Simulation summary

At the r2SCAN meta-GGA level, orthorhombic La3Zn2In3 [#71] shows an electric field gradient V_zz at Zn of 1.76 ×10²¹ V/m², an asymmetry parameter of the electric field gradient at Zn of 0.23, a magnitude of the Zn quadrupole coupling constant of 5.18 MHz and a max. NQR freq. (Zn) of 1.54 MHz.
At the r2SCAN meta-GGA level, monoclinic La2CuAl [#11] shows an interband contribution to ε_2 at 0.5 eV of 50, an interband contribution to ε_2 at 0.75 eV of 34, an interband contribution to ε_2 at 1 eV of 33, an interband contribution to ε_2 at 1.25 eV of 35, an interband contribution to ε_2 at 1.5 eV of 32 and an interband contribution to ε_2 at 2 eV of 22.
At the r2SCAN meta-GGA level, monoclinic Pd2PtCu6 [#12] shows a stiffness coefficient c44 of 84.3 GPa, a stiffness coefficient c55 of 47.0 GPa, a stiffness coefficient c66 of 75.7 GPa, a stiffness coefficient c15 of 21.7 GPa, a stiffness coefficient c25 of 4.7 GPa and a stiffness coefficient c35 of -30.0 GPa.
At the r²SCAN+U level, orthorhombic MnIn2OsO8 [#65] shows a net magnetization of 0.00 μB/atom.
According to r2SCAN meta-GGA, rhombohedral YRuRh2Ga4 [#166] has an electronic DOS at the Fermi energy of 0.32 per eV per atom.
At the r2SCAN meta-GGA level, cubic Sr2BiSbO6 [#201] shows a volumetric mass density of 6.71 g/cm3.
At the HSE06 hybrid DFT level, triclinic Mg2Cr2O7 [#2] shows a calculated band gap E_g of 1.65 eV.
At the r2SCAN meta-GGA level, Sr6MgAl2 [Immm] shows an E_f of -0.09 eV per atom.
According to r2SCAN meta-GGA, rhombohedral AcCu2Al [#166] has a CIE L* of 83, a CIE a* of 2, a CIE 1976 b* coordinate of 20 and a C* value in CIELAB color space of 20.
At the r²SCAN+rVV10 level, triclinic C14H6BiClN2O4 [#2] shows a first-order pressure coefficient of the electronic gap of -49.2 meV/GPa, a calculated volume deformation potential of the band gap a_V of 0.73 eV, a calculated a_V (lowest direct gap) of 0.73 eV and a bulk modulus B of 14.9 GPa.
At the r2SCAN meta-GGA level, orthorhombic SrAgAuAl2 [#44] shows a K_0 of 69 GPa.
At the r2SCAN meta-GGA level, rhombohedral nickel [#166] shows a R at λ = 450 nm of 68 %, a R at λ = 550 nm of 69 %, a R at λ = 633 nm of 71 % and a R at λ = 650 nm of 72 %.